Calculated properties

pseudomorphic palladium on ruthenium (0001), 2-layer film by r²SCAN+rVV10 -> workfunction 5.37 eV, d_min(first layer–Ru_sub) 2.73 angstrom, Bader charge per atom in the first layer -0.05 e, magnitude of the Hirshfeld spin moment per top-layer atom 0.00 Bohr magnetons, surface-layer d-band centre with respect to the Fermi level -1.95 eV
pseudomorphic molybdenum on magnesium (0001), θ = 1 ML by r²SCAN+rVV10 -> workfunction 3.81 eV, d_min(first layer–Mg_sub) 2.86 angstrom, magnitude of the Hirshfeld spin moment per top-layer atom 2.83 Bohr magnetons, surface-layer d-band centre with respect to the Fermi level 0.12 eV